Calculations on a Ge dangling bond (backed by three O) with added Br near the interface of GeO2 on Ge(001) (3.6 Å into the amorphous GeO2 from interface 2) with HISS (remark: one site in one model; shallow levels aren't counted; a lower structure may be missing) yield a thermodynamically stable charge state across the entire band gap of Ge of 0.00 e.